First-principles data

Task: estimate the DFT-r2SCAN result for Ca8Mg2Ni (C2/m).
Answer: Ni quadrupolar coupling magnitude 21.9 MHz and highest Ni NQR frequency 11.1 MHz

Task: estimate the DFT-r2SCAN result for Y2UPu3N6 (C2/m).
Answer: hole effective mass along the b axis 7.5 m_e and m_h* along a 8.0 m_e

Q: What does r²SCAN shifted to the HSE06 gap give for Cu2S (Pnma)?
A: The refractive index at 589 nm for light polarized along a is 3.61, the n_b(589 nm) is 4.15 and the real part of the refractive index for E ∥ c at 589 nm is 4.06.

Q: What does r²SCAN+rVV10 give for C6H8F5NS (P-1)?
A: The electron effective mass for density of states calculations is 7.8 m_e, the conduction-band effective DOS at 300 K is 5.5e+20 per cm³, the energy separation to the next conduction band is 0.19 eV, the effective hole mass is 43 m_e, the m*_DOS,h is 17 m_e and the valence band effective density of states N_v at 300 K is 1.7e+21 per cm³.

Q: What does r²SCAN+rVV10 give for titanium trisulfide (P2_1/m)?
A: The average Bader volume per Ti atom is 8.8 Å^3 and the average Bader volume per S atom is 21.8 Å^3.

Q: What does DFT-r2SCAN give for Na4Pa3O10 (I4/mmm)?
A: The magnetic moment per atom is 0.0 μB/atom.

Task: estimate the DFT-r2SCAN result for ZnSnAsP (R3m).
Answer: m_e* 0.08 m_e

Q: What does r²SCAN+rVV10 give for K3NdSm2Te6 (C2/m) (remark: 4f levels left out)?
A: The energy above the hull (EAH) is 0.0 meV atom⁻¹, the volumetric mass density is 5.06 g/cc and the heat of formation with spin-orbit effects included is -1.659 eV atom⁻¹.

Task: estimate the DFT-r2SCAN result for Co2MoGa (P4/mmm).
Answer: single-crystal elastic constant C11 284 GPa, single-crystal elastic constant C12 68.1 GPa, single-crystal elastic constant C13 149 GPa, single-crystal elastic constant C33 269 GPa, single-crystal elastic constant C44 153 GPa and single-crystal elastic constant C66 105 GPa

Task: estimate the DFT-HSE06 result for Ba2V2Te2O11 (P2_1/m).
Answer: calculated E_gap 4.6 eV

Task: estimate the r²SCAN+rVV10 result for Sr2Ca2Bi2S (I4/mmm).
Answer: single-crystal elastic constant C11 95.3 GPa, single-crystal elastic constant C12 9.8 GPa, single-crystal elastic constant C13 13.3 GPa, single-crystal elastic constant C33 89.6 GPa, single-crystal elastic constant C44 19.7 GPa and single-crystal elastic constant C66 22.0 GPa

Task: estimate the r²SCAN+rVV10 result for ordered BiIn2.25Ga0.75S6 (Pm).
Answer: calculated SOC-corrected band gap 1.89 eV